SnBiSbTe4 (space group C2/m) by HSE06@PBE → calculated band gap Eg 0.64 eV
Ir2SbAsS2 (space group P2_1), (001)-oriented surface, 11.8 Å film by PBEsol → calculated band gap Eg 0.39 eV
Cd2ZnTe3 (space group I-4m2), (100)-oriented surface, 9.1 Å film by PBE+D3 → calculated band gap Eg 1.59 eV
IrCo2Ni, thin film exposing the (100) face, about 10 Å thick ({100} on the underlying tetragonal axes) by PBE → calculated band gap Eg 0.00 eV
ordered Al0.5In0.5Te0.25Se0.375S0.375 (space group P3m1) by PBE+D3(BJ) (remark: doubtful: the gap is so narrow that the bands may be crossed or inverted) → calculated band gap Eg 0.11 eV
Al2In2BP5 (space group Cm) by LDA → calculated band gap Eg 0.74 eV
PdTeSe (space group P3m1), (11-20)-oriented surface, 9.8 Å film by LDA → calculated band gap Eg 0.00 eV
ordered Rb0.5K0.5Ba3 (space group P-6m2) by LDA → calculated band gap Eg 0.00 eV